DFT results

| Formula | Space group | Method | Remark | Heat of formation [eV atom⁻¹] | experiment |
|---|---|---|---|---|---|
| InGaBP3 | Imm2 | DFT-r2SCAN | - | -0.17 | - |
| ScAl2N3 | Imm2 | vdW-DF-C09 | - | -1.80 | - |
| WNi3In2 | P4/mmm | DFT-r2SCAN | - | 0.03 | - |
| Ge3SnTe4 | I-42m | DFT (LDA) | - | 0.17 | - |
| CoPtH6 | R-3 | DFT-r2SCAN | - | 0.13 | - |
| ScTiFe4 | F-43m | DFT-HSE06 | doubtful: it includes the strain energy of another functional's geometry | -0.17 | - |
| CsKCd2As2 | P-3m1 | DFT-PBEsol | - | -0.38 | - |
| TaVMoRu | F-43m | PET-OMat-S (machine-learned potential) | - | -0.27 | - |
| Ti4MoWC4 | Pm | RPA@r2SCAN | - | -0.67 | - |
| MgRuGa | Pmmm | vdW-DF-C09 | - | -0.15 | - |
| Sc4Ga3Si5 | Cm | PET-OMat-S (machine-learned potential) | - | -0.44 | - |
| gallium nitride (GaN) | P6_3/mmc | vdW-DF3-opt1 | - | -0.04 | GaN (P63mc): formation enthalpy -37.7 kcal/mol (standard heat of formation extracted from N2 equilibrium pressure curve, equilibrium N2 pressure) |
| wolframite-type magnesium tungstate | P2/c | DFT-r2SCAN | - | -2.65 | formation enthalpy -345.2 kcal/mol (298 K) |
| MgAl4As4Se | R3m | PET-OMat-S (machine-learned potential) | - | -0.61 | - |
| Ag2MnSnS4 | I-42m | DFT (LDA) | doubtful: it includes the strain energy of another functional's geometry | -0.16 | - |
| Ta5Nb3Au2 | Amm2 | r2SCAN+SOC | doubtful: it includes the strain energy of another functional's geometry | -0.08 | - |